Calculations on In4P3Sb (Amm2) (+1.5% biaxial strain in the (100) plane, other dimensions held) with PET-MAD-S 1.6 (machine-learned potential) (remark: without LO-TO splitting) yield a highest optical phonon frequency at Γ of 295 cm^-1.
With PBEsol, we obtain for IrSbP (P2$_1$/c, no. 14) (remark: without LO-TO splitting) a highest optical phonon frequency at Γ of 467 cm^-1.
With PBEsol, we obtain for SnIn$_2$CaO$_6$ (R3, no. 146) (P = 9 GPa) (remark: without LO-TO splitting) a highest optical phonon frequency at Γ of 642 cm^-1.
With SOGGA, we obtain for CrC (Fm-3m) (+1.6% biaxial strain in the (110) plane) (remark: without LO-TO splitting) a highest optical phonon frequency at Γ of 509 cm^-1.